Simulation summary

slab model of the cubic ZrO₂ (100) surface (Fm-3m, free-standing, 6 cation layers), 1 H₂O(ads) per side per cell, cell area 26 Å²
functional: HSE06 on r2SCAN+rVV10 geometries
remark: not checked against measurements; the film left that phase as it relaxed, and what it became depends on the search
surface excess energy per unit area relative to the parent crystal and gaseous H₂O at 0 K, averaged over both sides: 0.025 J/m²
total energy referenced to the bulk monoclinic (P21/c) crystal and isolated H₂O molecules at T = 0 K: 176.7 meV per cation